First-principles data

Task: estimate the DFT (r2SCAN) result for BaSc2S4 (Pnma).
Answer: cv at 298 K 0.450 J/(g K)

Q: What does r²SCAN+U give for Ga₂V₂O₇ (C2/c)?
A: The cv at 298 K is 0.572 J/(g K).

Task: estimate the DFT (r2SCAN) result for CuInS₂ (copper indium sulfide) (Pna2₁).
Answer: cv at 298 K 0.377 J/(g K)

Q: What does r²SCAN+rVV10 give for Sr₄SnTe₅ (I4)?
A: The cv at 298 K is 0.221 J/(g K).

Task: estimate the DFT (r2SCAN) result for wurtz-stannite Cu₂CdSiS₄.
Answer: cv at 298 K 0.445 J/(g K)

Q: What does r²SCAN+U give for alpha-iron(III) fluoride?
A: The cv at 298 K is 0.731 J/(g K).

Q: What does r²SCAN+rVV10 give for Ca₃In₂As₄ (Pnnm)?
A: The cv at 298 K is 0.330 J/(g K).

Task: estimate the DFT (r2SCAN) result for Ba3SrMg4F16 (Cm).
Answer: cv at 298 K 0.573 J/(g K)

Task: estimate the r²SCAN+U result for LiFe₂F₆ (P4₂nm).
Answer: cv at 298 K 0.810 J/(g K)

Q: What does r²SCAN+rVV10 give for Ca₅Te₄Se (Immm)?
A: The cv at 298 K is 0.304 J/(g K).

Task: estimate the DFT (r2SCAN) result for LaMoO₄F (lanthanum fluoride molybdate) (C2/m).
Answer: cv at 298 K 0.432 J/(g K)

Task: estimate the r²SCAN+rVV10 result for Ba₂FeS₃ (Pnma).
Answer: cv at 298 K 0.330 J/(g K)

Q: What does r²SCAN+rVV10 give for ErCl₃ (erbium chloride) (C2/m)?
A: The cv at 298 K is 0.343 J/(g K).

Task: estimate the DFT (r2SCAN) result for SrLaON (R3m).
Answer: cv at 298 K 0.349 J/(g K)

Task: estimate the DFT (r2SCAN) result for Zn₂Sn₃O₈ (C2/m).
Answer: cv at 298 K 0.401 J/(g K)

Task: estimate the DFT (r2SCAN) result for ZnSbF7 (Imma).
Answer: cv at 298 K 0.574 J/(g K)

Q: What does DFT (r2SCAN) give for BaLa₂CoS₅ (I4/mcm)?
A: The cv at 298 K is 0.331 J/(g K).

Q: What does r²SCAN+U give for Ba₂MnGe₂O₇ (P4̄2₁m)?
A: The cv at 298 K is 0.401 J/(g K).

Q: What does DFT (r2SCAN) give for Fr₂TlF₃ (Cmcm)?
A: The cv at 298 K is 0.206 J/(g K).

Q: What does DFT (r2SCAN) give for PbFCl-type calcium hydride chloride?
A: The cv at 298 K is 0.688 J/(g K).

Task: estimate the r²SCAN+U result for SrLaMnTaO₆ (Pc).
Answer: cv at 298 K 0.365 J/(g K)

Q: What does r²SCAN+rVV10 give for MgHg₂Se₂S (Cmc2₁)?
A: The cv at 298 K is 0.229 J/(g K).

Task: estimate the r²SCAN+rVV10 result for Ba5TeS4 (C2/m).
Answer: cv at 298 K 0.256 J/(g K)

Q: What does DFT (r2SCAN) give for La2MgPtO6 (P21/c)?
A: The cv at 298 K is 0.334 J/(g K).